tetragonal rubidium cobalt iron fluoride (RbCoFeF7) in P4mm; r2SCAN; formation enthalpy -2.55 eV per atom
K4SeS2 in R-3m; r2SCAN+rVV10; formation enthalpy -1.14 eV per atom
KTlNi2Cl6 in Fm-3m; r2SCAN+rVV10; formation enthalpy -1.36 eV per atom
cubic thallium lead telluride (Tl2Pb6Te7) in Fm-3m; r2SCAN+rVV10; formation enthalpy -0.30 eV per atom
MgMnMoO4 in Imm2; r2SCAN; formation enthalpy -2.29 eV per atom
orthorhombic cesium molybdenum selenide (CsMoSe2) in Immm; r2SCAN; formation enthalpy -0.78 eV per atom
KN2 in I4/mmm; r2SCAN; formation enthalpy -0.20 eV per atom
tetragonal cesium silver platinum chloride (Cs2AgPtCl5) in P4/mmm; r2SCAN; formation enthalpy -1.41 eV per atom
cubic Sm12Sc14Pt7 intermetallic in Fm-3; r2SCAN; formation enthalpy -0.61 eV per atom
Mn2ScSbO6 in R3; r2SCAN+rVV10; formation enthalpy -2.37 eV per atom
trigonal KScP2O6 in P-31c; r2SCAN; formation enthalpy -2.76 eV per atom
rhombohedral hafnium nitride (Hf3N4) in R-3m; PBE; formation enthalpy -1.51 eV per atom
rhombohedral Ba3(PO4)2 in R-3m; r2SCAN; formation enthalpy -3.15 eV per atom [experiment: formation enthalpy = -998 kcal/mol (298 K)]
triclinic CrVBO7 in P1; r2SCAN+U; formation enthalpy -2.03 eV per atom
tetragonal rubidium iron chloride (Rb2FeCl6) in I4/mmm; PBE; formation enthalpy -1.30 eV per atom
NiAc2O4 in I4/mmm; r2SCAN+U; formation enthalpy -3.01 eV per atom